Crystal, Symmetry, System, Functional, Remark, Result
the reaction MoO2Br2* → MoO2Br* + Br* on Mo(110) precovered with 3.6 Br per nm², -, 1.12 nm² cell, rev-vdW-DF2, "the saddle has no imaginary mode on a rigid slab; the layer rearranges into a higher form than its reference, and a lower one may exist", molybdenum-bromine distance in the activated complex (bond being broken) 3.86 Å; q_Bader(ads) at the TS -1.87 e; change in forward activation energy on including zero-point energy -0.01 eV
clean AlN(101̄0), -, "surface Al atom (bonded to 3 N, and to S of the adsorbate; 0.1 Å below the adsorbate-free surface's top heavy atom) beside intact adsorbed EtSH, coverage 1.08 per nm²", r2SCAN ΔSCF on r2SCAN+rVV10 geometries, "its lab check passed, but had no case like this; its calibration, in a metal, may not carry over; at best metastable, as a reacted form is lower", "Al 2p3/2 core-level binding energy (CLBE, from the surface's pre-adsorption vacuum level, aligned to one measured peak) 77.94 eV"
isolated neutral Nb–Re atom pair, -, "lowest electronic state found, head-on collision, by centre-of-mass energy", scalar-relativistic LDA, not checked against measurements, apsis of the collision at 300 eV 0.936 Å; apsis of the collision at 1000 eV 0.709 Å; apsis of the collision at 3000 eV 0.522 Å
"Ce-substituted Pca2₁ ZrO₂, 6.25% of cation sites", -, "(001) film at +2% biaxial strain, one quasi-random Zr30Ce2O64 cell", DFT (LDA), not checked against measurements, a-axis length 5.334 Å; b lattice parameter 5.144 Å; lattice parameter c 4.990 Å
reaction Al(Me-amd)Cl2* → AlCl2* + Me-amd* on Al-terminated θ-CuAl2(001), -, "Me-amd: N,N'-dimethylacetamidinate", RPBE//rev-vdW-DF2, this method puts whole depositions too far uphill, ΔE_r (each adsorbed species calculated separately) -0.45 eV
the gas-phase dissociative ionization e⁻ + MoCpCl(CO)2 → MoCpCl(CO)⁺ + CO + 2 e⁻, -, -, ωB97M-V//ωB97X-D3(BJ), not checked against measurements; a ground state's spin is unsure, reaction threshold energy from thermochemistry at 0 K 8.27 eV
Ru₂Si, No. 62, "freestanding 0.62-nm-thick (001)-oriented thin film, 10 atomic layers, both faces Si-terminated and cut 0.24 Å above the next Ru layer, 300 K, current along [100]", DFT-r2SCAN, not checked against measurements, conductance per unit width in the ballistic limit 4.93 G₀/nm; specific ballistic conductance G_b/A 0.620 ×10¹⁵ S/m²; Sharvin conductance per unit area relative to the bulk value 1.24; electrical conductivity normalized to the bulk value for the same constant relaxation time 1.69
Al, Fm-3m, "open step along [11-2] on the (111) surface, unreconstructed, one layer high, from the vicinal (243) surface with terraces 8.5 Å wide, for the Al atom with 6 neighbours within 3.41 Å", DFT-PBEsol, -, outward displacement from the bulk position normal to the vicinal surface -0.11 Å; mean bond strain with respect to the bulk crystal -2.6 %
β-Si3N4(0001) with 6.0 NH2 and 6.0 NH per nm², -, "etch step (*N)2SiF2 + MeOH(g) → (*N)SiF2(OCH3) + *NH (MeOH breaking the Si-N back bond; once the site has reacted with 1 HF; the site also has a dative bond to *NH2), 1.50 nm² cell", r2SCAN+rVV10, this method missed its lab check on barriers, E_act (adsorbed reactants → TS) 1.87 eV; relative TS energy (separated reactants = 0) 1.26 eV
In-Zn-O in the amorphous phase (In:Zn at. ratio 1:1), -, "In atom (neighbours O at 2.12, 2.15, 2.19, 2.26 and 2.32 Å; nearest metal Zn at 3.04 Å; 2.18 Å from the defect) with the most spin in its sphere at an O vacancy (charge +1; the missing O was bonded to 2 In and 3 Zn; nearest metals Zn at 1.9 Å, In at 2.2 Å, Zn at 2.4 Å, Zn at 2.6 Å and In at 2.6 Å)", HSE06 on r2SCAN geometries, a learned potential made the glass; it may ionize in a larger cell; this form is never the stable one in HSE06, s-projected atomic spin population (PAW sphere) 0.069 electrons; on-site p spin magnetisation within the PAW radius 0.050 electrons; l = 2 spin population in the atom's PAW augmentation sphere 0.010 electrons
the gas-phase dissociative electron attachment e⁻ + WCl3(OH) → WCl2(OH)⁻ + Cl, -, -, CCSD(T)//ωB97X-D3(BJ), not checked against measurements; a ground state's spin is unsure, reaction threshold energy from thermochemistry at 0 K 2.32 eV
the gas-phase reaction In(mmp) → In + mmp, -, mmp: 1-methoxy-2-methyl-2-propoxo, a collision-limit estimate on CCSD(T)//PBE0-D3(BJ), not checked against measurements; spin-orbit coupling is treated only roughly, log10 of the upper limit to the high-pressure-limit rate constant (s⁻¹) at 200 °C -24.8; log10 of the upper limit to the high-pressure-limit rate constant (s⁻¹) at 300 °C -17.6; log10 of the upper limit to the high-pressure-limit rate constant (s⁻¹) at 400 °C -12.5
aqueous half-reaction [Mn(OH)3(H2O)3] + H⁺ + e⁻ ⇌ [Mn(OH)2(H2O)3] + H2O, -, -, ωB97M-V/C-PCM//B3LYP-D4 with no outer waters, the same calculation in ωB97M-V/SMD missed its lab check, E° vs SHE 0.66 V
α-Al₂O₃, -, "substitutional Ge on the Al site paired with an O-site vacancy (Ge_{Al}–V_{O}), charge -1, atom: Al with 5 O at 1.86 to 2.01 Å, 1.8 Å from the defect", DFT-r2SCAN, the vacancy's electrons may be shared out unevenly, ground-state Bader charge of Al 1.76 e; Al Bader charge variation ΔQ with respect to the perfect lattice -0.76 e
amorphous InGaZnO₄ with a surface OH density of 6.9 nm⁻², -, "O atom (in C3H8AlO2; bonded to C and Al, and to Ga of the surface) of the adsorbed product of the step O-AlMe(OiPr)* + H2O → O-Al(OH)(OiPr)* + CH4 (earlier: AlMe2(OiPr) monomer binds at O-H and loses Me as CH4), coverage 0.86 per nm²", HSE06 ΔSCF on r2SCAN+rVV10 geometries, "its lab check passed, but had no case like this; one small patch, and a learned potential made the glass; the surface is metastable, as it has a lower form; the product may have lower forms", "O 1s core-level binding energy (CLBE, from the surface's pre-adsorption vacuum level, aligned to one measured peak) 537.12 eV; O 1s BE shift from the substrate signal 2.58 eV"
gaseous SeCl(NEtMe), -, name: chloro(ethylmethylamido)selenium, r2SCAN-D4//ωB97X-D3(BJ), not checked against measurements, "ionisation energy (vertical) 8.39 eV; EA (adiabatic, anion made up of loosely associated fragments) 1.73 eV; vertical detachment energy of the anion (weakly bound fragments) 3.55 eV"